When monoclinic O4RaSr (C2/m) is calculated with r²SCAN + spin-orbit coupling, the SOC-corrected r2SCAN band gap is 3.12 eV.